DFT results

AgO3Se (P-1), 2D sheet, 1 layer by r²SCAN+D3(BJ) → ionization potential 6.79 eV
Sc2Se2Te (Immm), (100) surface, 5.9 Å film by DFT-r2SCAN → ionization potential 4.88 eV
ordered Mg0.2Zn0.8S0.6Te0.4 (R3m), (11-20) face, 4.0 Å film by DFT-r2SCAN → ionization potential 6.22 eV
NiAs-type magnesium telluride (P63/mmc), (11-20) face, 6.3 Å film by TASK → ionization potential 5.66 eV
Br6CdMn2, V_{Br}^× center in a sheet, 36-atom cell by DFT-r2SCAN → ionization potential 3.69 eV
Ga2InP3 (C2), (100) face, 17.7 Å film by PBEsol+D3(BJ) → ionization potential 5.21 eV
orthorhombic barium vanadium trisulfide, (010) face, 11.4 Å film by DFT-r2SCAN (remark: doubtful: this method may have relaxed the cell to another structure than the given one) → ionization potential 3.97 eV
ordered CuIn0.5Al0.5S2 (I-42m), (100) face, 5.4 Å film by DFT-PBEsol → ionization potential 5.16 eV
Ag2PdSnF8 (P-1), (110) surface, 7.5 Å film by HSEsol → ionization potential 8.01 eV
PtS8Sn2V (Cm), 2D sheet, 2 layers by HSE06+D3(BJ) (remark: doubtful: this k-mesh is coarse for a metal) → ionization potential 6.72 eV
MgZnTe2 (Pna21), (010) surface, 17.7 Å film by r²SCAN+D3(BJ)-ATM → ionization potential 5.77 eV
ordered Cd0.2Hg0.4Zn0.4Se (I-4m2), (100) face, 4.2 Å film by DFT-r2SCAN → ionization potential 5.61 eV
ordered Cd0.75Zn0.25S (R3m), (11-20) face, 10.1 Å film by BEEF-vdW → ionization potential 6.24 eV
ordered Mg0.2Hg0.8S0.2Te0.8 (I-4m2), (100) face, 4.5 Å film by DFT-PBEsol → ionization potential 5.23 eV
Sr2GaSbP (P21/m), (010) surface, 4.4 Å film by HSE12 (remark: doubtful: this k-mesh is coarse for a metal) → ionization potential 3.56 eV
Cd3SSeTe (P63mc), (10-10) surface, 7.5 Å film by DFT-HSE06 → ionization potential 5.73 eV